## orthorhombic LiFeN (Pnma)
r2SCAN shifted to the HSE06 gap results
refractive index in the long-wavelength limit: 3.63
electronic dielectric constant: 13.2
refractive index at 589 nm: 3.36
long-wavelength refractive-index anisotropy: 1.199
optical birefringence at 589 nm: 1.217
energy at which direct absorption first reaches 1 per micrometre: 0.86 eV

## orthorhombic Fr2S3 (Cmc21)
r2SCAN+rVV10 results
electron density-of-states effective mass: 0.81 m_e
Nc at 300 K: 1.8e+19 per cm³
E_CB2 − E_CB1: 1.04 eV
effective mass (holes): 7.0 m_e
hole DOS mass mdh: 7.4 m_e
effective DOS Nv (T = 300 K): 5.1e+20 per cm³

## orthorhombic CaIr2In5 (Immm)
r²SCAN results
volume-normalised absorption cross-section of a small spherical particle in water over 400–700 nm: 19 μm²/μm³
volume-normalised absorption cross-section of a small spherical particle in water over 700–1350 nm: 5.8 μm²/μm³

## orthorhombic Ca2Rh2As (Fdd2)
r²SCAN results
mean atomic volume: 20.8 Å³ per atom

## orthorhombic SrCaAg2 (Amm2)
r²SCAN results
average Bader charge of Sr: 1.30 e
average Bader charge of Ca: 1.34 e
average Bader charge of Ag: -1.32 e

## monoclinic Ba2Ga2Al (C2/m)
r²SCAN results
average Bader charge of Ba: 1.08 e
average Bader charge of Ga: -1.13 e
average Bader charge of Al: 0.09 e

## rhombohedral LaNiPdGa (R3m)
r²SCAN results
optical reflectivity R at 450 nm: 52 %
optical reflectivity R at 550 nm: 57 %
optical reflectivity R at 633 nm: 55 %
optical reflectivity R at 650 nm: 54 %

## tetragonal K2CeCoO4 (I-4)
r2SCAN+U results
distance between the nearest cobalt and oxygen atoms: 1.98 angstrom
distance between the nearest cerium and oxygen atoms: 2.12 angstrom
distance between the nearest potassium and oxygen atoms: 2.68 angstrom

## orthorhombic Ca3IrSi3 (Cmcm)
r²SCAN results
elastic modulus c11: 169 GPa
elastic modulus c12: 44.6 GPa
elastic modulus c13: 55.1 GPa
elastic modulus c22: 134 GPa
elastic modulus c23: 39.6 GPa
elastic modulus c33: 139 GPa

## rhombohedral LaAg3Cl6 (R-3)
r2SCAN+rVV10 results
in-plane (ab) electron effective mass: 0.53 m_e
effective electron mass in the c direction: 0.52 m_e

## Mg3PtAl3Ge2 (P-62m)
r²SCAN results
average Bader charge of Mg: 1.62 e
average Bader charge of Pt: -4.37 e
average Bader charge of Al: 1.63 e
average Bader charge of Ge: -2.69 e

## La2MgAg (P4/mmm)
r²SCAN results
Im ε_inter at ħω = 3 eV: 9.4
Im ε_inter at ħω = 5 eV: 3.9

## orthorhombic NdEuCuS3 (Pnma)
r²SCAN results
bulk-to-shear modulus ratio: 1.77
longitudinal wave velocity: 4.61 km s⁻¹
transverse sound velocity: 2.62 km s⁻¹
average sound velocity: 2.91 km s⁻¹
T_Debye: 313 K
minimum lattice thermal conductivity: 0.71 W/m-K

## orthorhombic MgNiIn2 (Cmcm)
r²SCAN results
CIE 1976 lightness: 80
CIE a*: -1
CIELAB b* (+ yellow, − blue): -8
colour coordinate C* (CIELAB): 8

## Pd4Pt5Cu (P4/mmm)
r²SCAN results
computed energy gap including spin-orbit interaction: 0.00 eV

## ScPtCu (Cmcm)
r²SCAN results
CIE 1976 lightness: 73
CIE a*: -1
CIELAB b* (+ yellow, − blue): 2
colour coordinate C* (CIELAB): 2

## trigonal MnTi2S6 (P-3m1)
r2SCAN+rVV10 results
elastic modulus c11: 155 GPa
elastic modulus c12: 30.4 GPa
elastic modulus c13: 11.3 GPa
elastic modulus c33: 38.3 GPa
elastic modulus c44: 13.2 GPa
elastic modulus c14: -4.0 GPa

## rhombohedral CaLa2Pt9 (R-3m)
r²SCAN results
average atomic basin volume of calcium from Bader analysis: 13.5 Å³
average atomic basin volume of lanthanum from Bader analysis: 19.4 Å³
average atomic basin volume of platinum from Bader analysis: 19.7 Å³

## trigonal Rb3CdMn2Cl9 (P-3m1)
r2SCAN+U+rVV10 results
electric field gradient (EFG) Vzz at cadmium nuclei: -0.182 ×10²¹ V/m²
asymmetry parameter of the electric field gradient at Cd: 0.00
electric field gradient (EFG) Vzz at manganese nuclei: 0.062 ×10²¹ V/m²
asymmetry parameter of the electric field gradient at Mn: 0.00
absolute value of the nuclear quadrupole coupling constant of manganese: 0.493 MHz
highest Mn NQR frequency: 0.148 MHz

## triclinic Ag2W2O7 (P-1)
r²SCAN results
elastic modulus c11: 166 GPa
elastic modulus c12: 39.6 GPa
elastic modulus c13: 62.6 GPa
elastic modulus c22: 75.0 GPa
elastic modulus c23: 60.4 GPa
elastic modulus c33: 115 GPa

## Nb5Ge3C (P63/mcm)
r²SCAN results
4d-projected local density of states at the Fermi level per eV per niobium atom: 0.57
4s-projected local density of states at the Fermi level per eV per germanium atom: 0.010
4p-projected local density of states at the Fermi level per eV per germanium atom: 0.089
2p-projected local density of states at the Fermi level per eV per carbon atom: 0.11

## La6Ge2Se3S (C2/m)
r2SCAN+rVV10 results
Im ε_inter at ħω = 0.5 eV: 3.9
Im ε_inter at ħω = 0.75 eV: 2.7
Im ε_inter at ħω = 1 eV: 3.6
Im ε_inter at ħω = 1.25 eV: 7.6
Im ε_inter at ħω = 1.5 eV: 8.4
Im ε_inter at ħω = 2 eV: 6.6

## trigonal RbGeIO6 (P312)
GW (G₀W₀@r2SCAN) results
computed band gap: 5.66 eV

## Cu4SnS4 (P21/c)
r²SCAN results
occupied S 3p band center relative to the valence band maximum: -4.49 eV